DFT results

RPBE ΔSCF on r2SCAN+rVV10 geometries run on 0.25 ML O(fcc)/Ir(111)-(2×2), surface Ir atom (bonded to 9 Ir, and to N of the adsorbate; 1.1 Å below the adsorbate-free surface's top heavy atom) beside intact adsorbed SiH3(NMe2), θ = 0.98 nm⁻² (remark: its lab check passed, but had no case like this; at best metastable, as a reacted form is lower) finished: core-level Ir 4f7/2 binding energy (from the Fermi level, calibrated to one measured line) = 60.39 eV, core-level Ir 4f7/2 binding-energy shift (relative to the substrate's own line) = -0.42 eV